Compound, Space group, Case, Functional, Remark, Result
Al7BN8, Cm, "tantalum incorporated on the aluminum sublattice, ordered alloy, Wyckoff position 4b, coordinated by 4 N at an average distance of 1.90 Å", DD-RSH-CAM, "spin-orbit coupling matters here, and is left out; less sure for a partly filled d or f shell", (+2/+1) thermodynamic transition level above the valence band edge 3.84 eV; (+2/+1) thermodynamic transition level below the conduction band edge 2.07 eV; (+1/0) thermodynamic transition level above the valence band edge 4.11 eV; donor ionization energy (+1/0) 1.81 eV; acceptor ionization energy (0/-1) 4.71 eV; (0/-1) thermodynamic transition level below the conduction band edge 1.21 eV
alpha-quartz SiO2, P3221, "S on O's site next to a vacancy of O, net spin 1 μB at charge +1 and 0 μB at charge 0, in a metastable form at charge +1", r2SCAN, one charge is never the lowest (negative U); this method missed its lab check, (+1/0) thermodynamic transition level above the valence band edge 0.88 eV; donor ionization energy (+1/0) 5.73 eV